Computed values

* C₄H₁₂F₄O₂Se₂Sn₂ (P1̄), -1.2% uniaxial deformation along [100]: HSE06+D3 (remark: doubtful: the cell may not be fully relaxed) electron effective mass 1.42 electron masses
* CoRh₂Ge (I4/mmm): vdW-DF2 volume 14.6 Å³ per atom
* NbWSe2Te2 (P3m1): vdW-DF-cx (remark: doubtful: the average over energy may be far from the value at the Fermi level itself, and can even change the other way) density of states within about 0.4 eV of the Fermi level 0.469 states/eV per atom
* Ni4CrSe8 (F-43m): PBEsol (remark: not the ground state) density of states within about 0.4 eV of the Fermi level 0.651 states/eV per atom, spin polarisation near the Fermi level -4.44 %, largest spin moment on one atom 2.138 μB
* RhCo5 (C2/m): r²SCAN density of states within about 0.2 eV of the Fermi level 0.848 states/eV per atom, spin polarisation near the Fermi level -67.74 %, largest spin moment on one atom 1.954 μB
* InPd₂Hf (P4/mmm), -0.75% uniaxial deformation along [100]: r²SCAN lowest optical phonon at the zone centre (negative if imaginary) 84.02 cm⁻¹
* Cu₂Se₃ (R3̄m), cell parameters taken from Cu₂Te₃: r²SCAN theoretical band gap 0.00 eV
* ZrCo₂Si₂ (I4/mmm), +3% (100) biaxial strain: HSEsol theoretical band gap 0.00 eV
* Co2PtPd (P4/mmm), spins ferromagnetic: r2SCAN-L magnetic moment 1.12 μB per atom
* α-SnSe (Pnma): r2SCAN+rVV10 onset of strong absorption (10 per μm) 1.563 eV, reflectance at 589 nm 47.64 %, refractive index at 589 nm 4.826, extinction coefficient at 589 nm 1.710, refractive index at 193 nm 0.972, extinction coefficient at 193 nm 2.259; vs experiment: refractive index = 3.8 (at 589 nm)
* alpha-zinc pyrovanadate (C2/c), cell parameters taken from Ni₂V₂O₇: HSE06 theoretical smallest direct gap 4.114 eV, hole mass (harmonic mean over directions) 1.960 m_e
* InGa3PSb3 (Amm2), -1.5% biaxial strain in the (100) plane: PBEsol energy relative to the unstrained cell 4.316 meV/atom, mean in-plane stress, positive in tension -1.665 GPa
* Al₅Ni₂Co₂Pt (R3m): HSE06 (remark: doubtful: it includes the strain energy of another functional's geometry) formation energy -0.80 eV per atom
* CuMn₅Pt₆ (C2/m): r²SCAN (remark: not the ground state) formation energy -0.48 eV per atom
* Cu₉Ni (Cm), -1% uniaxial deformation along [001]: MEAM (force field) energy relative to the unstrained cell 0.445 meV/atom, uniaxial stress, positive in tension -1.210 GPa
* PdMnFe₂ (Fm3̄m): rVV10 theoretical band gap 0.00 eV
* HgIn₄Te₃ (Cmmm): HSE06 (remark: doubtful: it includes the strain energy of another functional's geometry) energy relative to the P2/c order 8.618 meV/atom
* Cu₅Cr (P4/mmm): MACE-MPA-0 (machine-learned potential) (remark: not the ground state; without LO-TO splitting) highest zone-center phonon 224 cm⁻¹
* ordered Sn₂NTe₀.₅Se₀.₅ (P6̄m2): MS1 volume 20.5 Å³ per atom
* Mo₂WTaSe₈ (P6̄m2), +3% (0001) biaxial strain: rev-vdW-DF2 volume 21.9 Å³ per atom
* IrGe (Pnma), at 12 GPa: PBEsol theoretical band gap 0.00 eV; vs experiment: IrGe (B13, MnP type, Pnma) at ambient pressure: band gap = 0 eV (a metal, no gap)
* Pd₁₅CoMn₄ (P4/mmm): PBEsol magnetic moment 1.08 μB per atom
* PdNiPt₈La₂ (P6̄m2): r2SCAN+rVV10 volume 18.0 Å³ per atom
* Zr2Pd2InAs (I-42d): PET-OMAD-S (machine-learned potential) shear modulus (Hill average) 48.79 GPa, Young's modulus (Hill average) 129.8 GPa, elastic constant C11 179.4 GPa, elastic constant C12 100.2 GPa, elastic constant C13 102.2 GPa, elastic constant C33 175.9 GPa